Calculated properties

Formula  Case  Theory  Remark  Initial-state Hf 4f BE shift due to the defect for the atom with the higher of 2 distinct values 3.6 Å from its center [eV]  Defect-induced initial-state O 1s CLS of a single atom at 3.6 Å from the centre of the defect [eV]  Defect-induced initial-state Hf 4f CLS of a single atom at 3.7 Å from the centre of the defect [eV]
monoclinic HfO2(001) slab supported on non-crystalline SiO2  O vacancy (charge +2; 5.9 Å into the monoclinic HfO2 from the interface; nearest its centre are O at 2.1 Å, Hf at 2.3 Å and Hf at 2.3 Å) in a stack  PBEsol on HSE06 geometries  atoms' shifts narrowly missed their lab check; one small model of the interface  0.45  0.43  0.41